Simulation summary

CH2OH adsorbed on Rh(111) precovered with 6.0 Cl per nm², 1.01 nm² cell
functional: rev-vdW-DF2
remark: this method missed its lab check on clean surfaces
E_form (ref. CH4(g), H2O(g), H2(g)): 0.92 eV
adsorption energy difference from the bare surface (positive if weaker): 0.02 eV

β-Si3N4(0001) (NH2: 6.0 nm⁻², NH: 6.0 nm⁻²), band of the symmetric N-C stretch of CH3 bonded to N (mixed with the rock of CH3 bonded to N; one mode per cell) at the reacting site after the step N-H* + SiMe3(NMe2) → N-SiMe2(NMe2)* + CH4, A_cell = 1.5 nm²
functional: r²SCAN+rVV10
remark: such values missed their lab check in r2SCAN+rVV10; the product may have lower forms
vibrational frequency in the harmonic approximation: 990 cm-1
harmonic vibrational frequency upon H-to-D isotopic substitution: 842 cm-1

Ni lattice-matched in-plane to an Ir(111) substrate, 1 ML
functional: r²SCAN+rVV10
WF: 4.68 eV
shortest bond from the contact layer to a substrate Ir atom: 2.56 Å
net Bader charge per atom of the first layer: 0.12 e
magnitude of the Hirshfeld spin population N↑ − N↓ per atom in the top layer: 0.99 μ_B
εd − EF (top layer): -1.77 eV

EtOH adsorbed on fluorinated bixbyite Y2O3(111), with 3.1 bridging F per nm², undissociated, 0.52 molecules/nm²
functional: HSE06-D3//r²SCAN+rVV10
remark: not checked against measurements
adsorption energy E_ads (negative = exothermic): -1.35 eV

InGaZnO4 in the amorphous state, In atom (bonded to 6 O; to 5 O without the defect; 2.14 Å from the defect) at an O vacancy (charge +2; the missing O was bonded to 3 In and 1 Ga; nearest metals In at 2.1 Å, Ga at 2.3 Å, In at 2.5 Å, In at 3.0 Å and Ga at 3.3 Å)
functional: r²SCAN
remark: such values missed their lab check, which had only other elements; a learned potential made the glass; includes a lasting rearrangement of the glass
indium-115 quadrupolar coupling C_Q: -261 MHz
asymmetry parameter η of the electric field gradient tensor: 0.46

the reaction Ti(NH3)F3* → Ti(NH2)F3* + H* on N/Ti-terminated TiN(100)
functional: rev-vdW-DF2
remark: this method puts whole depositions too far uphill
reaction energy E_rxn, non-interacting separate adsorbates: -0.67 eV

amorphous HfO2 film on amorphous In3GaZn2O8, model's 12 O atoms bonded to three In and one Zn in the amorphous In3GaZn2O8 in a stack
functional: PBEsol on HSE06 geometries
remark: atoms' shifts narrowly missed their lab check; one small model of the interface
average O 1s binding-energy shift in the initial-state approximation, referenced to the mean of the oxygen atoms inside the amorphous In3GaZn2O8: 0.11 eV
minimum initial-state ΔBE(O 1s) vs. mean line in the a-In3GaZn2O8 interior: -0.45 eV
max. initial-state O 1s BE shift (vs. mean BE inside the a-In3GaZn2O8): 0.45 eV

reaction Al(CH3)2(Cp)* → Al(CH3)(Cp)* + CH3* on Al/Rh-terminated RhAl(110)
functional: optB88-vdW//rev-vdW-DF2
remark: the same calculation in rev-vdW-DF2 missed its lab check
barrier height from the adsorbed reactant to the transition state: 0.19 eV
ETS − E(gas-phase reactant): -1.98 eV

HF-mediated Si–O bond scission in the SiO2 model cluster Si(OSiH3)F2-OSiH3 in water, 1 M etchant, 6 more waters treated explicitly, associative channel, distinct from the lowest-lying path found
functional: PBE0-D3(BJ)/SMD//B3LYP-D4
remark: this method missed its lab check
maximum Gibbs energy rise from the reactants or any minimum to a later transition state at 25 °C: 56.2 kJ mol⁻¹

5-layer stack of WS2 in AbA BcB CbC BcB CbC stacking, stacking notation starts at the bottom, capitals mark anions
functional: r²SCAN+rVV10
remark: not checked against measurements
conduction band minimum at 0.53 of the way along Γ–K relative to the top vacuum level: -4.099 eV
contribution of layer 1 from the bottom to the conduction band minimum: 8 %
contribution of layer 2 from the bottom to the conduction band minimum: 22 %
contribution of layer 3 from the bottom to the conduction band minimum: 34 %
contribution of layer 4 from the bottom to the conduction band minimum: 27 %
contribution of layer 5 from the bottom to the conduction band minimum: 9 %

gas-phase dissociation SnF4(NHMe2)⁻ → SnF4⁻ + HNMe2
functional: ωB97M-V//ωB97X-D3(BJ)
remark: not checked against measurements
dissociation energy at 0 K: 0.43 eV

rutile TiO2 with 2 Ba for Ti and 2 O vacancies in 8 formula units, lowest arrangement found, stress-free, space group Ima2
functional: GGA-PBEsol
remark: not checked against measurements; the rutile cell is probably only metastable; the rutile cell is partly reconstructed; functionals give different space groups
theoretical electronic band gap: 3.13 eV

reaction Ru(acac)2(CO)2(g) + 6 Al(C2H5)3(g) → RuAl6(s) + 2 CH3CCC(CH3)O(g) + 11 C2H4(g) + 7 C2H6(g) + 2 CO(g) + H2(g) + 2 H2O(g), acac: acetylacetonate
functional: r²SCAN+rVV10//rev-vdW-DF2
remark: this method missed its lab check, putting depositions too far uphill
reaction energy from total electronic energies: 9.28 eV
ΔrG at 200 °C, pi = 1 bar for every gas: -3.52 eV
ΔrG at 300 °C, pi = 1 bar for every gas: -5.96 eV
ΔrG at 400 °C, pi = 1 bar for every gas: -8.36 eV

cubic BAs (space group F-43m), interstitial H, in its lowest form at each charge
functional: r²SCAN
remark: not checked against measurements
(+/0) level relative to the valence band maximum: 0.32 eV
pressure dependence of the (+1/0) level above EV, d(ET − EV)/dP: 2 meV/GPa
d(EC − ET)/dp, +1/0 level: -9 meV/GPa

organosilicate glass (SiCOH) with two methyl groups to three Si (modelled as Si27C18O45H54), reaction Si-CH3 + HCl → Si-Cl + CH4 of one molecule with one Si-CH3 bond, mean over 3 typical bonds
functional: r²SCAN+rVV10
remark: this method missed its lab check on reaction energies; the glass is a bond-switching model
overall reaction energy from the separated molecule and glass to the reacted glass and gaseous by-product (negative if exothermic): -1.07 eV

α-quartz SiO2, F–H defect pair (F_i–H_i), charge 0, C1 symmetry, local vibrational mode: the 3rd highest of 3, mostly of atoms other than the defect's H and F, in a phonon gap
functional: r²SCAN
modal KE fraction (O neighbour, 0.97 Å from defect H): 0.38
mode KE fraction on one nearby Si: 0.30
kinetic energy distribution (KED) fraction for one silicon atom 1.60 Å from the defect's fluorine: 0.11
fraction of the mode's kinetic energy localized on the defect's F atom: 0.07

clean cubic TaN(100) in a distorted geometry, C atom (in CO; bonded to O, and to N of the surface) of reacted CO (turned into CNO (with N from the slab, on Ta)), θ = 0.65 nm⁻²
functional: RPBE ΔSCF on r²SCAN+rVV10 geometries
remark: its lab check passed, but had no case like this; the thin slab distorts; the surface is metastable, as it has a lower form; includes a rearrangement of the slab; the slab is probably too thin, so it may be 0.4 eV off; other products may be lower
C 1s core-level binding energy (CLBE, Fermi-level reference, aligned to one measured peak): 287.36 eV

polar orthorhombic (Pca21) Hf0.5Zr0.5O2 with Er on 12.5% of the cation sites and compensating vacancies on 3.12% of the O sites, σ = 0, one Hf14Zr14Er4O62 SQS supercell, coherent polarization reversal with polar/spacer layer exchange
functional: r²SCAN+rVV10
remark: not checked against measurements
polarisation switching barrier: 40.0 meV per formula unit
energy difference between the reversed and initial states at fixed dopant positions: 39.1 meV per formula unit
Ps along c (ΔP/2): 40.5 μC/cm²

amorphous HfO2 between TaN(001) electrodes with 4.8 more O per nm², O atom (bonded to 3 Hf at 2.09 to 2.15 Å; 4.3 Å into the amorphous HfO2 from the electrode's outer plane) in a stack
functional: PBEsol ΔSCF on r²SCAN geometries
remark: atoms' shifts narrowly missed their lab check; one small model of the interface; the stack has a lower, rebuilt form; the shift's zero is unsure by a few tenths of an eV
O 1s binding energy shift relative to the average in amorphous HfO2 at 3 to 5.5 Å from the metal: -0.26 eV
initial-state O 1s binding-energy shift, referenced to the average in the a-HfO2 at 3–5.5 Å from the metal: -0.23 eV
final-state contribution to the O 1s core-level shift relative to the mean line in amorphous HfO2 3 to 5.5 Å from the metal: -0.03 eV

C dangling bond (backed by three Si, a C adatom over a second-layer C) with added H near the interface of SiO2 on the polar faces of 4H-SiC (model 2), 0.4 Å from interface 1 on the amorphous SiO2 side, Si-face (0001) 4H-SiC/SiO2 interface
functional: HSE
remark: one site in one model; a metastable level; a lower structure may be missing; the defect moves or rebonds away from this site; this method missed its lab check
Fermi level above the 4H-SiC VBM at which charge states +2 and +1 have equal formation energy: 1.51 eV

initially bare Mo(110), after adsorbing 3.6 H per nm², reaction 1/2 H2(g) → H(surface), 0.84 nm² cell
functional: r²SCAN+rVV10
remark: this method missed its lab check
mean reaction energy between zero coverage and this coverage: -0.83 eV
coverage-averaged reaction energy, 1.2 nm⁻² → this coverage: -0.84 eV

amorphous MoO3 with 4.1 OH/nm² (model of the native oxide on Mo), MoO2Cl2 adsorbed on a full inhibitor layer of butanethiol (bound by BuSH + OH* → C4H9S* + H2O; 4.1 per nm²), slab cell with a surface area of 1.46 nm²
functional: r²SCAN+rVV10
remark: one patch of a glass that a learned potential made
minimum interatomic distance between O of the adsorbed molecule and H of the inhibitor layer: 2.43 Å
elevation of the precursor's Mo above the highest non-hydrogen atom of the undisturbed layer: -1.2 Å
adsorbate net charge from Bader analysis: -0.02 e

reactant complex of the gas-phase protolysis Cu(iPr-amd) + HCOOH → Cu(HCOO) + HiPr-amd, singlet; HiPr-amd: N,N'-diisopropylacetamidine, iPr-amd: N,N'-diisopropylacetamidinate
functional: r²SCAN-D4//ωB97X-D3(BJ)
remark: not checked against measurements
298 K enthalpy referenced to the isolated reactants: -97.8 kJ mol⁻¹

TiC (space group Fm-3m, no. 225), Pt-on-C substitution, element-rich limits at μi = μi(pure element) or where a vacancy formation energy reaches zero, other compounds neglected
functional: RPBE on r²SCAN geometries
remark: not checked against measurements
solution energy of Pt under Ti-rich conditions, relative to bulk Pt: 3.99 eV
solution energy of Pt under C-rich conditions, relative to bulk Pt: 4.49 eV